dicobalt carbide (space group Pnnm) by MACE-MPA-0 (machine-learned potential) -> bulk modulus 167 GPa
BaMgSnAs2 (space group Cc) by AM05 -> density of states within about 0.4 eV of the Fermi level 0.123 states/eV per atom
ZrTi2Co6P6 (space group Fmmm) by r2SCAN meta-GGA -> magnetic moment 0.3 μB per atom
PdNiZnIn (space group F-43m) by GGA-PBEsol -> lowest optical phonon at the zone centre (negative if imaginary) 125.3 cm⁻¹
Ga₂GeO₅ (space group Pnnm), niobium dopant on a germanium site, 1 in 4 by r2SCAN meta-GGA (remark: doubtful: differences from other cells or methods may come from unequal k-meshes, smearings or other settings) -> largest spin moment on one atom 0.463 μB
Sn₂Cd₂P₃Sb (space group C2) by PET-MAD-S 1.6 (machine-learned potential) -> formation energy -0.1 eV per atom
Al₄Ga₂La (1 0 0) (space group Cmmm), 10.6 Å film by r2SCAN meta-GGA -> surface energy 0.9 J/m²
AlPdMgBa (space group R3m) by DFT-LDA -> density of states within about 0.2 eV of the Fermi level 0.808 states/eV per atom, mean Fermi velocity 4.249 10⁵ m/s
YCuOSe (space group P4/nmm), (100) surface, 9.6 Å film by r2SCAN meta-GGA -> ionization energy 3.7 eV
GaZnMg₁₄ (space group P6̄m2), neutral hydrogen interstitial, 48-atom cell, from the pure elements by r2SCAN-L (remark: doubtful: it includes the strain energy of another functional's geometry) -> formation energy 0.2 eV
CaHfO3 (space group R-3), (10-11) surface, 9.1 Å film by r2SCAN+D3(BJ) -> ionization energy 5.4 eV
cubic perovskite BaMoO3 (space group Pm-3m), Sn substituting for Mo, 1 in 8 by HSE06 hybrid DFT -> density of states within about 0.4 eV of the Fermi level 0.239 states/eV per atom